First-principles data

r2SCAN gives a Si dangling bond (backed by three C) with N in place of the Si near the interface of SiO2 on the polar faces of 4H-SiC (model 3) (4H-SiC(0001) Si-face/SiO₂, interface no. 1, 0.7 Å on the semiconductor side) (remark: one site in one model; not checked against measurements) a passivation reaction energy (negative if exothermic) exchanging atoms with N2 molecules and Si (Fermi level at mid-gap of 4H-SiC) of 3.06 eV.